{"compound": "m-HfO2(-111) fluorinated to 18.3 F per nm²", "system": "reaction Hf(acnac)* + F* + Hacnac(g) → Hf(acnac)2* + HF(g) (acnac = 4-iminopent-2-en-2-olate) at a top Hf atom (originally bonded to already come out onto the surface, 6.3 Å from its site, and has 6 F), reconstructed surface, 1.31 nm² cell", "method": "ωB97M-V//r²SCAN+rVV10", "remark": "not checked against measurements; the surface has many rebuilt forms, and lower ones may exist; the surface is metastable, as it has a lower form", "reaction energy of the ligand's uptake [eV]": -0.87}
{"compound": "fluorinated monoclinic ZrO2(-111), with 18.0 F per nm²", "system": "reaction ZrBr3* + F* + HBr(g) → ZrBr4* + HF(g) at a top Zr atom (originally bonded to already come out onto the surface, 6.4 Å from its site, and has 6 F), in a rebuilt form of the surface, 1.33 nm² cell", "method": "RPBE//r²SCAN+rVV10", "remark": "not checked against measurements; a state may be metastable; includes a rearrangement of the surface; the surface has many rebuilt forms, and lower ones may exist; the surface is metastable, as it has a lower form", "reaction energy of the ligand's uptake [eV]": 0.66}
{"compound": "amorphous form of AlOF", "system": "reaction Al* + F* + HNMe2(g) → Al(NMe2)* + HF(g) at a top Al atom (originally bonded to 4 F and 2 O), reconstructed surface, 1.39 nm² cell", "method": "RPBE//r²SCAN+rVV10", "remark": "not checked against measurements; one site of one small amorphous model", "reaction energy of the ligand's uptake [eV]": 1.36}
{"compound": "HfF4(100)", "system": "reaction HfBr* + F* + HBr(g) → HfBr2* + HF(g) at a top Hf atom (originally bonded to 6 F), 1.52 nm² cell", "method": "RPBE//r²SCAN+rVV10", "remark": "not checked against measurements; a state may be metastable", "reaction energy of the ligand's uptake [eV]": 0.76}
{"compound": "YF3 (010) surface", "system": "reaction Y(OCH3)2* + F* + Si(CH3)3(OCH3)(g) → Y(OCH3)3* + SiF(CH3)3(g) at a top Y atom (originally bonded to 8 F), surface area of 1.66 nm² per cell", "method": "rev-vdW-DF2//r²SCAN+rVV10", "remark": "not checked against measurements; a state may be metastable", "reaction energy of the ligand's uptake [eV]": 0.39}
{"compound": "α-PdCl2(110)", "system": "reaction Pd* + Cl* + Hacac(g) → Pd(acac)* + HCl(g) at a top Pd atom (originally bonded to 4 Cl), 1.55 nm² cell", "method": "r²SCAN+rVV10", "remark": "not checked against measurements; a state may be metastable", "reaction energy of the ligand's uptake [eV]": 1.03}
{"compound": "(11-20) facet of α-AlF3", "system": "reaction Al(acac)2* + F* + Sn(acac)2(g) → Al(acac)3* + SnF(acac)(g) at a top Al atom (originally bonded to 5 F), surface area of 1.39 nm² per cell", "method": "HSE06-D3(BJ)//r²SCAN+rVV10", "remark": "not checked against measurements; a state may be metastable", "reaction energy of the ligand's uptake [eV]": 0.27}
{"compound": "fluorinated α-Al2O3(0001), with 15.3 F per nm²", "system": "reaction Al(acac)2* + F* + Hacac(g) → Al(acac)3* + HF(g) at a top Al atom (originally bonded to 3 O and 3 F), 1.37 nm² cell", "method": "ωB97M-V//r²SCAN+rVV10", "remark": "not checked against measurements; a state may be metastable", "reaction energy of the ligand's uptake [eV]": 0.61}
{"compound": "β-ZrF4(100) with one added ZrF4 unit", "system": "reaction Zr* + F* + HNMe2(g) → Zr(NMe2)* + HF(g) at the added Zr atom (originally bonded to 6 F), 1.54 nm² cell", "method": "ωB97M-V//r²SCAN+rVV10", "remark": "not checked against measurements", "reaction energy of the ligand's uptake [eV]": 0.78}
{"compound": "fluorinated β-Ga2O3(010), with 11.6 F per nm²", "system": "reaction Ga(CH3CN)* + CH3CN(g) → Ga(CH3CN)2* at a top Ga atom (originally bonded to 3 F and 2 O), 1.37 nm² cell", "method": "RPBE//r²SCAN+rVV10", "remark": "not checked against measurements; a state may be metastable; the surface is metastable, as it has a lower form", "reaction energy of the ligand's uptake [eV]": 0.70}
{"compound": "ScF3(100) at its fivefold site", "system": "reaction Sc* + F* + HBr(g) → ScBr* + HF(g) at a top Sc atom (originally bonded to 5 F), surface area of 1.62 nm² per cell", "method": "RPBE//r²SCAN+rVV10", "remark": "not checked against measurements", "reaction energy of the ligand's uptake [eV]": 0.28}
{"compound": "GaN(0001), with three Cl for every four top Ga atoms", "system": "reaction Ga* + Cl* + CH4(g) → Ga(CH3)* + HCl(g) at a top Ga atom (originally bonded to 3 N and 2 Cl), surface area of 1.05 nm² per cell", "method": "rev-vdW-DF2//r²SCAN+rVV10", "remark": "not checked against measurements; the polar slab has an unscreened field", "reaction energy of the ligand's uptake [eV]": 1.27}
{"compound": "bare (10-10) surface of wurtzite ZnO", "system": "reaction ZnCl2* + PEt3(g) → ZnCl2(PEt3)* at a top Zn atom (originally bonded to 3 O), surface area of 1.34 nm² per cell", "method": "HSE06-D3(BJ)//r²SCAN+rVV10", "remark": "not checked against measurements; a state may be metastable", "reaction energy of the ligand's uptake [eV]": -1.79}
{"compound": "bare Cu2O(111) surface", "system": "reaction Cu* + HCOOH(g) → Cu(HCOO)* + H* (on O) at a top Cu atom (originally bonded to 1 O), surface area of 1.24 nm² per cell", "method": "r²SCAN+rVV10", "remark": "not checked against measurements", "reaction energy of the ligand's uptake [eV]": -1.58}
{"compound": "HfF4(100) with an extra HfF4 formula unit", "system": "reaction HfBr* + F* + HBr(g) → HfBr2* + HF(g) at the added Hf atom (originally bonded to 6 F), surface area of 1.52 nm² per cell", "method": "HSE06-D3(BJ)//r²SCAN+rVV10", "remark": "not checked against measurements", "reaction energy of the ligand's uptake [eV]": 0.07}
{"compound": "GaF3(01-12) with one added GaF3 unit", "system": "reaction Ga* + F* + CH4(g) → Ga(CH3)* + HF(g) at the added Ga atom (originally bonded to 6 F), 2.01 nm² cell", "method": "rev-vdW-DF2//r²SCAN+rVV10", "remark": "not checked against measurements", "reaction energy of the ligand's uptake [eV]": 0.36}
{"compound": "InF3 (01-12) surface", "system": "reaction In* + F* + Hacac(g) → In(acac)* + HF(g) at a top In atom (originally bonded to 6 F), surface area of 1.17 nm² per cell", "method": "ωB97M-V//r²SCAN+rVV10", "remark": "not checked against measurements", "reaction energy of the ligand's uptake [eV]": -0.48}
{"compound": "δ-ZnCl2(100)", "system": "reaction Zn(C2H5)* + Cl* + C2H6(g) → Zn(C2H5)2* + HCl(g) at a top Zn atom (originally bonded to 4 Cl), 1.82 nm² cell", "method": "ωB97M-V//r²SCAN+rVV10", "remark": "not checked against measurements; a state may be metastable", "reaction energy of the ligand's uptake [eV]": 2.20}
{"compound": "ZnF2 (110) surface", "system": "reaction Zn* + F* + H(Me2amd)(g) → Zn(Me2amd)* + HF(g) (Me2amd = N,N'-dimethylacetamidinate) at a top Zn atom (originally bonded to 5 F), surface area of 1.65 nm² per cell", "method": "RPBE//r²SCAN+rVV10", "remark": "not checked against measurements", "reaction energy of the ligand's uptake [eV]": 0.77}
{"compound": "LaCl3(10-10)", "system": "reaction LaH2* + Cl* + H2(g) → LaH3* + HCl(g) at a top La atom (originally bonded to 8 Cl), 1.96 nm² cell", "method": "RPBE//r²SCAN+rVV10", "remark": "not checked against measurements", "reaction energy of the ligand's uptake [eV]": 1.64}